When Na2PdC2 [P-3m1] (+2% biaxial strain in the (0001) plane) is calculated with PBE (remark: doubtful), the hole eff. mass (directional harmonic avg.) is 0.789 m_e.
When Sr2RuO2S2 [Imm2] (+0.5% uniaxial strain along [001]) is calculated with PBE, the a is 3.870 Å, the b-axis lattice constant is 4.611 Å, the lattice parameter c is 14.59 Å, the D_calc is 4.752 g cm⁻³, the mean nearest-neighbour (NN) spacing is 2.321 Å and the min. O–1NN distance is 1.935 Å.
When Al2CoPt [P4/mmm] is calculated with PET-OMat-S (machine-learned potential), the atomic volume is 13.2 Å3/atom.
When BAs (boron arsenide) [P6_3/mmc] (+0.5% isotropic strain within the (0001) plane) is calculated with LDA, the elastic strain energy is 1.220 meV/atom and the mean in-plane normal stress in the tension-positive convention is 2.321 GPa.
When O6Si2Zr [C2/c] is calculated with rigid-ion Morse (force field), the polycrystalline shear modulus in the Voigt-Reuss-Hill approximation is 70.63 GPa, the Young's modulus E in the Hill approximation is 178.9 GPa, the Poisson's ratio (Voigt–Reuss–Hill average) is 0.266, the speed of sound (longitudinal, polycrystalline) is 7.892 km/s, the polycrystalline shear wave velocity is 4.455 km/s and the Debye temperature derived from elastic moduli is 633.7 K.
We ran HSE06 on Cu2NNi2 [P4/mmm] (under uniaxial strain of +1.6% in the [110] direction) and found that its calculated energy band gap is 0.00 eV.
When BiClGa2 [P-6m2] is calculated with optB88-vdW, the density of electronic states g(E) within roughly 0.2 eV on either side of the Fermi level is 0.274 states/eV per atom.
We ran LDA on GaPO4 (gallium phosphate) [Pnma] and found that its hole eff. mass (directional harmonic avg.) is 1.758 m_e.
When MoPtTe4 [P-6m2] (+2% (0001) biaxial strain, out-of-plane dimension fixed) is calculated with LDA, the density of electronic states g(E) within roughly 0.2 eV on either side of the Fermi level is 0.548 states/eV per atom.
We ran PBEsol on As6In10P3Sb [P1] and found that its largest In–ligand distance in the first coordination shell is 2.777 Å.
When Mg2O5Zn3 [R-3m] is calculated with PBE, the a is 3.043 Å, the lattice parameter c is 37.26 Å, the D_calc is 5.415 g cm⁻³, the mean nearest-neighbour (NN) spacing is 2.143 Å, the min. O–1NN distance is 2.121 Å and the largest O–ligand distance in the first coordination shell is 2.172 Å.
When SeTeW [P-6m2] (-0.75% isotropic strain within the (0001) plane) is calculated with rev-vdW-DF2, the atomic volume is 23.4 Å3/atom.
We ran PBEsol on TaVMoO8 [Cm] (-4.5% biaxial strain in the (100) plane, other dimensions held) and found that its electron effective mass m* is 1.04 m_e.
We ran PET-MAD-S 1.6 (machine-learned potential) on GaInN2 [P-4m2] and found that its compression modulus is 161 GPa.
We ran r2SCAN on GePdPtSi [Pm] (under uniaxial strain of -3.6% in the [001] direction) and found that its a is 6.172 Å, its b-axis lattice constant is 3.661 Å, its lattice parameter c is 10.95 Å, its D_calc is 10.80 g cm⁻³, its mean nearest-neighbour (NN) spacing is 2.433 Å and its min. Ge–1NN distance is 2.458 Å.
When GaAlAsSb [R3m] is calculated with SevenNet-l3i5 (machine-learned potential), the softest optical mode frequency at q = 0 (negative if unstable) is 57.82 1/cm.
When I6Rb3Sc [Fm-3m] is calculated with SevenNet-0 (machine-learned potential), the formation energy is -1.51 eV atom⁻¹.
When TiVS4 [P-3m1] (on the lattice of TiSnS4) is calculated with r2SCAN+rVV10 (remark: doubtful), the density of electronic states g(E) within roughly 0.2 eV on either side of the Fermi level is 0.379 states/eV per atom and the spin polarization P close to the Fermi level is 84.97 %.
When double perovskite Ba2MoNiO6 [Fm-3m] (under 4 GPa pressure) is calculated with r2SCAN, the net magnetization is 0.20 μ_B/atom.
We ran vdW-DF-C09 on C3Sn5 [P-43m] and found that its softest optical mode frequency at q = 0 (negative if unstable) is 69.04 1/cm.
We ran MACE-MPA-0 (machine-learned potential) on MoN2W [Pmm2] and found that its polycrystalline shear modulus in the Voigt-Reuss-Hill approximation is 210.2 GPa and its Young's modulus E in the Hill approximation is 543.7 GPa.
We ran PBEsol on HfSiO4 [C2] (remark: doubtful) and found that its formation energy is -3.11 eV atom⁻¹. As measured, HfSiO4 (hafnon (zircon structure), I41/amd) has a formation enthalpy of -3.5422 eV/atom (298 K, drop solution calorimetry).
When Cu2Sb2Zr [P-3m1] is calculated with PBEsol, the D_calc is 7.670 g cm⁻³, the mean nearest-neighbour (NN) spacing is 2.579 Å, the a is 4.295 Å, the lattice parameter c is 6.259 Å and the mean Sb-site bond distance (CN = 7) is 2.796 Å.
We ran HSE06@PBE on RbO3Cl [R3m] and found that its calculated energy band gap is 7.05 eV.
When paraelectric lithium tantalate (+3% isotropic strain within the (0001) plane) is calculated with r2SCAN, the calculated direct band gap is 3.628 eV. Experiment gives unstrained LiTaO3 (R3c) a smallest direct gap of 4.9 eV (298 K).
When SSeSn [P6_3mc] (+1.6% isotropic strain within the (0001) plane) is calculated with GW (G0W0@PBE), the calculated direct band gap is 1.446 eV.
We ran LDA on Ge3HfO8 [C2/m] (remark: doubtful: it includes the strain energy of another functional's geometry) and found that its formation energy is -2.42 eV atom⁻¹.
When Zr10NiSnSb4 [I422] is calculated with PBE, the formation energy is -0.63 eV atom⁻¹.
We ran LDA on BrClPt [Cc] (+0.5% isotropic strain within the (010) plane) and found that its hole eff. mass (directional harmonic avg.) is 1.289 m_e.
When S7SeSn4 [Pm] (+3% [100] uniaxial strain, lateral dimensions fixed) is calculated with PBE+D3(BJ), the electron effective mass m* is 0.37 m_e.
When Hg3Se2Te [P3m1] (lattice fixed to that of Cd3Se2Te) is calculated with r2SCAN, the mean nearest-neighbour (NN) spacing is 2.684 Å and the mean Hg-site bond distance (CN = 4) is 2.719 Å.
When Co3Cu3Sb2 [P-4m2] is calculated with r2SCAN (remark: doubtful), the formation energy is 0.21 eV atom⁻¹.